1. amorphous-phase Ga₂O₃, O atom (bonded to 3 Ga; 3.66 Å from the defect) at interstitial H (charge -1; as H on metal; nearest metals Ga at 1.6 Å, Ga at 1.9 Å, Ga at 2.8 Å, Ga at 2.9 Å and Ga at 2.9 Å): LAK on r²SCAN geometries (remark: such values missed their lab check; a learned potential made the glass; usually not the lowest form at this charge) ¹⁷O quadrupole coupling constant (C_Q) 5.17 MHz
2. a-InGaZnO₄ model prepared by cooling at 3 K/ps, O atom (bonded to 1 In and 2 Ga; 3.15 Å from the defect) at an O vacancy (charge +2; the missing O was bonded to 2 Ga and 1 Zn; nearest metals Ga at 1.9 Å, Zn at 1.9 Å, Ga at 2.0 Å, Zn at 3.2 Å and Zn at 3.3 Å): LAK on r²SCAN geometries (remark: such values missed their lab check; a learned potential made the glass) ¹⁷O quadrupole coupling constant (C_Q) 5.55 MHz
3. a-In–Ga–Zn–O with cation ratio In:Ga:Zn = 1:4:1, O atom (bonded to 1 In and 2 Ga; 2.95 Å from the defect) at interstitial H (charge -1; as H on metal; nearest metals Ga at 1.6 Å, Ga at 2.9 Å, Ga at 3.1 Å, In at 3.2 Å and In at 3.2 Å): r2SCAN meta-GGA (remark: such values missed their lab check; a learned potential made the glass; usually not the lowest form at this charge; includes a lasting rearrangement of the glass) ¹⁷O quadrupole coupling constant (C_Q) 6.20 MHz, electric field gradient asymmetry parameter 0.33
4. a-In–Ga–Zn–O with cation ratio In:Ga:Zn = 2:1:2, O atom (bonded to 3 In at 2.01 to 2.15 Å), defect-free, quenched sample 4: LAK on r²SCAN geometries (remark: such values missed their lab check; a learned potential made the glass) ¹⁷O quadrupole coupling constant (C_Q) 4.22 MHz